DFT results

## MoMnInC [P-3m1, #164], Fe_Mn center, sublattice concentration 1/8
DFT-r2SCAN results
cell length a: 3.070 angstrom
lattice parameter c: 13.45 angstrom
mean dopant–neighbour distance over the 3 closest atoms: 2.002 angstrom
change in cell volume per atom: -0.091 %

## Ta10Nb3 [P-1, #2]
DFT-r2SCAN results
cell length a: 5.477 angstrom
lattice parameter b: 5.490 angstrom
lattice parameter c: 8.081 angstrom

## CsRb2Ag3Bi2 [R-3m], Pt substituting for Ag, 1 in 12
DFT-r2SCAN results
cell length a: 6.516 angstrom
lattice parameter c: 23.45 angstrom
mean dopant–neighbour distance over the 2 closest atoms: 2.706 angstrom
change in cell volume per atom: -0.893 %

## MnFeSn4 [I422, #97]
DFT-r2SCAN results
cell length a: 6.694 angstrom
lattice parameter c: 5.382 angstrom

## Mg2Cr2Fe4B7C [Fmm2, #42], middle one of the dopant pairs
DFT-PBEsol results
cell length a: 5.782 angstrom
lattice parameter b: 11.51 angstrom
lattice parameter c: 16.99 angstrom
minimum distance between the two carbon atoms: 2.894 angstrom

## FeIrCo4 [Pmmm, #47]
DFT-PBEsol results
remark: not the ground state
cell length a: 2.554 angstrom
lattice parameter b: 3.471 angstrom
lattice parameter c: 7.558 angstrom

## Ba2CuO3 [Immm, #71], N_O center (next to 1 Cu), with 6.67% nitrogen
DFT-r2SCAN results
cell length a: 3.827 angstrom
lattice parameter b: 4.134 angstrom
lattice parameter c: 12.99 angstrom
average nearest-neighbor distance at the doped site: 1.888 angstrom
change in cell volume per atom: 0.651 %

## Ba2CaS3 [P-3m1, #164]
DFT-r2SCAN results
cell length a: 4.364 angstrom
lattice parameter c: 10.77 angstrom